Computed values

At the PBE level, a v(Hf)× center (site 1 of 2) in trigonal ordered Hf0.5Zr0.5N (No. 164) (periodic cell with 36 atoms) shows a N(E) within ~0.4 eV of EF of 0.269 states/eV per atom.